DFT results

[rev-vdW-DF2//r2SCAN+rVV10] CH4 on fluorinated α-Al2O3(1-102) with 8.2 nm⁻² terminal F and 8.2 nm⁻² bridging F, associative (non-dissociative) adsorption at 0.82 nm⁻² (remark: not checked against measurements; the surface is metastable, as it has a lower form): adsorption energy (negative if bound) = -0.11 eV
[RPBE//rev-vdW-DF2] N2 adsorbed on CH3-precovered Ru(0001) with 5.9 CH3 per nm², 1.02 nm² surface supercell (remark: the same calculation in rev-vdW-DF2 missed its lab check on clean surfaces): adsorption energy (negative if bound) = -0.41 eV, change in adsorption energy from the clean surface (positive if weaker) = -0.10 eV
[r2SCAN+rVV10] CoCp(CO)2 adsorbed on bare monoclinic HfO2(001), associative (non-dissociative) adsorption at 0.95 nm⁻² (remark: not checked against measurements; the surface is metastable, as it has a lower form; a bond of the surface opens): adsorption energy (negative if bound) = -2.58 eV
[RPBE//rev-vdW-DF2] N2H4 adsorbed on C6H6-precovered Mo(110) with 1.7 C6H6 per nm², 1.75 nm² surface supercell (remark: the same calculation in rev-vdW-DF2 missed its lab check on clean surfaces): adsorption energy (negative if bound) = -0.41 eV
[vdW-DF2] Pt(MeCp)Me3 adsorbed on bare Ta (110), associative (non-dissociative) adsorption at 0.81 nm⁻² (remark: the same calculation in r2SCAN+rVV10 missed its lab check; partly dissociated, with a bond stretched by over 18%; at best metastable, as a reacted form is lower in r2SCAN+rVV10): adsorption energy (negative if bound) = -1.44 eV
[r2SCAN+rVV10] SiH2(NHtBu)2 adsorbed on bare GaN(10-10), associative (non-dissociative) adsorption at 0.55 nm⁻² (remark: not checked against measurements; partly dissociated, with a bond stretched by over 18%): adsorption energy (negative if bound) = -3.82 eV
[rev-vdW-DF2//r2SCAN+rVV10] O2 on the α-cristobalite SiO2(101) facet with 4.9 Cl atoms per nm², associative (non-dissociative) adsorption at 0.61 nm⁻² (remark: not checked against measurements): adsorption energy (negative if bound) = -0.10 eV
[HSE06-D3//r2SCAN+rVV10] ZnEt2 adsorbed on hydroxylated MgO(111), with 13.1 bridging OH per nm², associative (non-dissociative) adsorption at 1.09 nm⁻² (remark: not checked against measurements): adsorption energy (negative if bound) = -0.89 eV
[r2SCAN+rVV10//rev-vdW-DF2] RhCl(CO)2 adsorbed on Rh(211) precovered with 7.5 CO per nm², 1.07 nm² cell (remark: the same calculation in rev-vdW-DF2 missed its lab check on clean surfaces; the slab's lower magnetic state isn't used): adsorption energy (negative if bound) = -4.00 eV
[ωB97M-V//r2SCAN+rVV10] CO2 adsorbed on bare wurtzite ZnO(10-10), coverage 0.75 per nm², intact: adsorption energy (negative if bound) = -1.38 eV
[r2SCAN+rVV10//rev-vdW-DF2] Al(CH3)3 adsorbed on Al-terminated RuAl(100) precovered with 1.9 PF3 per nm², 1.07 nm² cell (remark: the same calculation in rev-vdW-DF2 missed its lab check on clean surfaces; an adsorbed state may be short-lived): adsorption energy (negative if bound) = -1.97 eV, change in adsorption energy from the clean surface (positive if weaker) = -0.26 eV
[r2SCAN+rVV10//rev-vdW-DF2] SiFI3* on Si-terminated Mo5Si3(110) (remark: the same calculation in rev-vdW-DF2 missed its lab check): adsorption energy (negative if bound) = -0.77 eV, formation energy (against HF(g), SiH4(g), HI(g) and H2(g)) = -4.10 eV
[r2SCAN+rVV10] HBr on OH/H-terminated AlN(10-10), one OH per top Al and one H per top N, associative (non-dissociative) adsorption at 1.08 nm⁻² (remark: not checked against measurements; the surface is metastable, as it has a lower form; at best metastable, as a reacted form is lower in r2SCAN+rVV10): adsorption energy (negative if bound) = -0.27 eV
[r2SCAN+rVV10] Zr(NEtMe)4 adsorbed on bare Al(111), associative (non-dissociative) adsorption at 0.69 nm⁻² (remark: this method missed its lab check): adsorption energy (negative if bound) = -1.71 eV
[rev-vdW-DF2] Ir(hfac)(CO)2 adsorbed on Ir(111) precovered with 4.3 C2H5 per nm², 1.61 nm² cell, hfac: hexafluoroacetylacetonate (remark: this method missed its lab check on clean surfaces): adsorption energy (negative if bound) = -1.77 eV, change in adsorption energy from the clean surface (positive if weaker) = 1.08 eV
[RPBE//rev-vdW-DF2] Si2H6 adsorbed on Si-terminated CoSi2(111) precovered with 0.7 iPr-dad per nm², 1.49 nm² cell, iPr-dad: 1,4-diisopropyl-1,4-diazabutadiene (remark: the same calculation in rev-vdW-DF2 missed its lab check on clean surfaces): adsorption energy (negative if bound) = 0.21 eV
[rev-vdW-DF2] Al(CH3)3/Al3Ti(110) (Al-terminated, Al precoverage 17.1 nm⁻²), 1.4 nm² surface supercell (remark: this method missed its lab check on clean surfaces): adsorption energy (negative if bound) = -0.70 eV
[RPBE//rev-vdW-DF2] RhCl(CO)2/RhAl(110) adsorption system (Al/Rh-terminated, 15.8 Al/nm² preadsorbed), 1.01 nm² surface supercell (remark: the same calculation in rev-vdW-DF2 missed its lab check on clean surfaces; the surface itself rearranges; a bond is so stretched that an adsorbate may be little more than its pieces; an adsorbed state may be short-lived; it may split as it lands): adsorption energy (negative if bound) = -2.71 eV
[r2SCAN+rVV10] PH3 adsorbed on bare 4H-SiC(11-20), coverage 0.93 per nm², intact (remark: this method missed its lab check; at best metastable, as a reacted form is lower in r2SCAN+rVV10): adsorption energy (negative if bound) = -1.40 eV
[rev-vdW-DF2//r2SCAN+rVV10] Si2H6 on Ge(100)-(2×1) where every dimer carries one OH on one atom and one H on the other, the OH always on the same side of the row, associative (non-dissociative) adsorption at 0.78 nm⁻² (remark: not checked against measurements; at best metastable, as a reacted form is lower in r2SCAN+rVV10): adsorption energy (negative if bound) = -0.43 eV
[RPBE//rev-vdW-DF2] AlH2I* on Al-terminated NiAl(100) (remark: the same calculation in rev-vdW-DF2 missed its lab check): adsorption energy (negative if bound) = -2.10 eV, formation energy (against Al(s), HI(g) and H2(g)) = -2.22 eV
[r2SCAN+rVV10//rev-vdW-DF2] Si2H6* on Si-terminated IrSi(011) (b < a < c) at a preadsorbed Cl coverage of 8.9 nm⁻², 1.57 nm² surface supercell (remark: the same calculation in rev-vdW-DF2 missed its lab check on clean surfaces): adsorption energy (negative if bound) = -0.30 eV
[r2SCAN+rVV10] trifluoroacetylacetone (enol) adsorbed on bare C54-TiSi2(001), associative (non-dissociative) adsorption at 0.64 nm⁻² (remark: not checked against measurements; the thin slab distorts; the surface is metastable, as it has a lower form): adsorption energy (negative if bound) = -3.04 eV
[r2SCAN+rVV10//rev-vdW-DF2] C2H2 adsorbed on Si-terminated Mo3Si(110) precovered with 17.7 Si per nm², 1.35 nm² cell (remark: the same calculation in rev-vdW-DF2 missed its lab check on clean surfaces; the search may have missed a lower arrangement of the layer): adsorption energy (negative if bound) = -2.67 eV, change in adsorption energy from the clean surface (positive if weaker) = -0.26 eV
[RPBE-D3//r2SCAN+rVV10] acetic acid adsorbed on hydroxylated monoclinic ZrO2(001), with 7.5 bridging OH per nm², associative (non-dissociative) adsorption at 0.93 nm⁻² (remark: not checked against measurements; at best metastable, as a reacted form is lower in r2SCAN+rVV10): adsorption energy (negative if bound) = -1.01 eV
[rev-vdW-DF2] AlH2(hfac) adsorbed on Al/Cu-terminated θ-CuAl2(101), hfac: hexafluoroacetylacetonate (remark: this method missed its lab check): adsorption energy (negative if bound) = -2.02 eV, formation energy (against Al(s), H2O(g), CH4(g), HF(g) and H2(g)) = 6.76 eV
[RPBE//rev-vdW-DF2] SiH2I2 on EtCp-precovered (1.9 nm⁻²) Ni/Si-terminated NiSi(111), 1.54 nm² surface supercell (remark: the same calculation in rev-vdW-DF2 missed its lab check on clean surfaces): adsorption energy (negative if bound) = 0.39 eV
[r2SCAN+rVV10//rev-vdW-DF2] AlCl3 adsorbed on the Ni(111) surface (remark: the same calculation in rev-vdW-DF2 missed its lab check; some starts fell apart, so it may be short-lived): adsorption energy (negative if bound) = -2.25 eV, formation energy (against Al(s), HCl(g) and H2(g)) = -5.37 eV
[r2SCAN+rVV10] Ti(NMe2)4 adsorbed on bare GaAs(110), associative (non-dissociative) adsorption at 0.74 nm⁻² (remark: this method missed its lab check): adsorption energy (negative if bound) = -1.59 eV
[HSE06-D3//r2SCAN+rVV10] Sn(NMe2)4 adsorbed on Si(100)-(2×1), with one F on each dimer atom, associative (non-dissociative) adsorption at 0.85 nm⁻² (remark: not checked against measurements; at best metastable, as a reacted form is lower in r2SCAN+rVV10): adsorption energy (negative if bound) = -1.03 eV
[RPBE-D3//r2SCAN+rVV10] ZrCl4 adsorbed at the bare (110) facet of InAs, associative (non-dissociative) adsorption at 0.64 nm⁻² (remark: the same calculation in r2SCAN+rVV10 missed its lab check): adsorption energy (negative if bound) = -1.02 eV
[RPBE//rev-vdW-DF2] SiH3Cl adsorbed on Si-terminated NbSi2(10-12) precovered with 6.5 Br per nm², 1.53 nm² cell (remark: the same calculation in rev-vdW-DF2 missed its lab check on clean surfaces; the surface itself rearranges): adsorption energy (negative if bound) = 0.22 eV